HHf$_{2}$NbS$_{6}$ (P6$_{3}$/mmc); HSE; calculated least direct gap: 2.13 eV
C$_{2}$InNaO$_{6}$ (P2/c); HSE; calculated least direct gap: 5.17 eV; density: 3.62 g/cm³
Na3H3TeSe2 (P3m1); HSE; calculated least direct gap: 2.94 eV
Hg4BrF (I4mm); HSE; calculated least direct gap: 0.81 eV